Computed values

## cubic Bi12SiO20 in I23, cubic, n-type carriers
r2SCAN + spin-orbit coupling results
S (300 K, doping 1e+18 cm⁻³): -540 μV/K
S (300 K, doping 1e+19 cm⁻³): -343 μV/K
S (300 K, doping 1e+20 cm⁻³): -159 μV/K
S (300 K, doping 1e+21 cm⁻³): -43 μV/K

## Ba2Zn3As2O2 in I4/mmm, electrons
HSE06 + spin-orbit coupling results
S (300 K, doping 1e+18 cm⁻³): -356 μV/K
S (300 K, doping 1e+19 cm⁻³): -176 μV/K
S (300 K, doping 1e+20 cm⁻³): -60 μV/K